First-principles data

Pt2Ni2GeSi in P4mm by LAK → volume 13.6 Å³/atom